Simulation summary

DFT (r2SCAN) run on Sr2CaPdPt6B2 [#166] finished: mean Bader basin volume (Sr) = 17.4 Å³, mean Bader basin volume (Ca) = 12.3 Å³, mean Bader basin volume (Pd) = 20.8 Å³, mean Bader basin volume (Pt) = 20.9 Å³, mean Bader basin volume (B) = 6.3 Å³
r²SCAN+rVV10 run on KScSn2Br8 [#10] finished: mean Bader basin volume (K) = 20.7 Å³, mean Bader basin volume (Sc) = 10.5 Å³, mean Bader basin volume (Sn) = 24.2 Å³, mean Bader basin volume (Br) = 39.5 Å³